Computed values

NaBiTe2 (Fd-3m) by r2SCAN meta-GGA -> formation energy -0.65 eV per atom